Al<sub>2</sub>Ca<sub>3</sub>O<sub>12</sub>Si<sub>3</sub> garnet, F-on-O substitution (F<sub>O</sub>) by r2SCAN with HSE06 band edges → 0–0 transition energy for hole capture starting from charge state -1 5.26 eV, Franck-Condon shift d<sub>FC</sub> for capture of a hole by a center of charge -1 1.81 eV, mean phonon energy ħω for hole capture at q = -1 83 meV, S (Huang–Rhys, lower bound) for h⁺ capture at q = -1 21.8, ΔE<sub>b</sub> (classical, nonradiative hole capture, q = -1) 1.64 eV, photoluminescence peak energy for radiative recombination of a valence-band hole with the defect in charge state -1 3.45 eV
tin disulfide (space group Fd-3m), P-on-S substitution (P<sub>S</sub>) by r2SCAN with HSE06 band edges (remark: further charges may be stable) → 0–0 transition energy for hole capture starting from charge state -1 1.22 eV, Franck-Condon shift d<sub>FC</sub> for capture of a hole by a center of charge -1 0.40 eV, mean phonon energy ħω for hole capture at q = -1 22 meV, S (Huang–Rhys, lower bound) for h⁺ capture at q = -1 17.8, ΔE<sub>b</sub> (classical, nonradiative hole capture, q = -1) 0.42 eV, photoluminescence peak energy for radiative recombination of a valence-band hole with the defect in charge state -1 0.82 eV
Ga2TeS2 (space group Cc), Co on Ga's site, site 4a at 0 0.07 0 by r2SCAN+rVV10 with HSE06 band edges → zero-phonon energy for electron capture at a centre of charge 0 1.78 eV, Franck-Condon shift d<sub>FC</sub> for capture of an electron by a center of charge 0 0.22 eV, mean phonon energy ħω for electron capture at q = 0 30 meV, lower bound to the Huang-Rhys S factor for electron capture at a centre in charge state 0 7.3, classical NMP barrier (e⁻ capture, initial charge state 0) 2.78 eV, peak emission energy E<sub>em</sub> for electron capture at charge 0 (if radiative) 1.56 eV
barium antimonate (space group P-31m), W-on-Sb substitution (W<sub>Sb</sub>) by r2SCAN with HSE06 band edges → 0–0 transition energy for hole capture starting from charge state 0 3.65 eV, Franck-Condon shift d<sub>FC</sub> for capture of a hole by a center of charge 0 0.84 eV, mean phonon energy ħω for hole capture at q = 0 73 meV, S (Huang–Rhys, lower bound) for h⁺ capture at q = 0 11.5, ΔE<sub>b</sub> (classical, nonradiative hole capture, q = 0) 2.36 eV, photoluminescence peak energy for radiative recombination of a valence-band hole with the defect in charge state 0 2.81 eV
tricalcium tungstate (space group R-3), Cl-on-O substitution (Cl<sub>O</sub>), 18f site at (0.03, 0.19, 0.4) by r2SCAN with HSE06 band edges (remark: further charges may be stable) → 0–0 transition energy for hole capture starting from charge state 0 3.66 eV, Franck-Condon shift d<sub>FC</sub> for capture of a hole by a center of charge 0 0.95 eV, mean phonon energy ħω for hole capture at q = 0 78 meV, S (Huang–Rhys, lower bound) for h⁺ capture at q = 0 12.2, ΔE<sub>b</sub> (classical, nonradiative hole capture, q = 0) 1.93 eV, photoluminescence peak energy for radiative recombination of a valence-band hole with the defect in charge state 0 2.71 eV
BaIn<sub>2</sub>O<sub>4</sub> (space group P2<sub>1</sub>/m), K-on-Ba substitution (K<sub>Ba</sub>) by r2SCAN with HSE06 band edges (remark: further charges may be stable) → zero-phonon energy for electron capture at a centre of charge 0 2.92 eV, Franck-Condon shift d<sub>FC</sub> for capture of an electron by a center of charge 0 0.93 eV, mean phonon energy ħω for electron capture at q = 0 41 meV, lower bound to the Huang-Rhys S factor for electron capture at a centre in charge state 0 22.4, classical NMP barrier (e⁻ capture, initial charge state 0) 1.07 eV, peak emission energy E<sub>em</sub> for electron capture at charge 0 (if radiative) 2.00 eV
CaFe2O4-type strontium yttrium oxide, Sr vacancy defect (Vac<sub>Sr</sub>) by r2SCAN with HSE06 band edges (remark: further charges may be stable) → zero-phonon energy for electron capture at a centre of charge -1 4.38 eV, Franck-Condon shift d<sub>FC</sub> for capture of an electron by a center of charge -1 1.25 eV, mean phonon energy ħω for electron capture at q = -1 48 meV, lower bound to the Huang-Rhys S factor for electron capture at a centre in charge state -1 26.3, classical NMP barrier (e⁻ capture, initial charge state -1) 1.94 eV, peak emission energy E<sub>em</sub> for electron capture at charge -1 (if radiative) 3.12 eV
O<sub>9</sub>P<sub>2</sub>Te<sub>2</sub> (space group Cc), Sn-on-Te substitution (Sn<sub>Te</sub>), at (0.03, 0.47, 0.06), Wyckoff 4a by r2SCAN with HSE06 band edges (remark: further charges may be stable) → 0–0 transition energy for hole capture starting from charge state -1 3.21 eV, Franck-Condon shift d<sub>FC</sub> for capture of a hole by a center of charge -1 1.71 eV, mean phonon energy ħω for hole capture at q = -1 59 meV, S (Huang–Rhys, lower bound) for h⁺ capture at q = -1 28.8, ΔE<sub>b</sub> (classical, nonradiative hole capture, q = -1) 0.33 eV, photoluminescence peak energy for radiative recombination of a valence-band hole with the defect in charge state -1 1.50 eV